Formula & System & Method & Remark & Number of free holes per dopant \\
\hline
Si3Ge (P-4m2) with Ga on 0.521% of the Si sites (1.9×10²⁰ cm⁻³) & ordered alloy, periodic array of neutral dopants, site beside 2 Si and 2 Ge, at the undoped r2SCAN lattice, site symmetry mm2, no spin-orbit coupling & TASK on r2SCAN geometries & not checked against measurements; another form is close in energy, and other methods may prefer it & 1 \\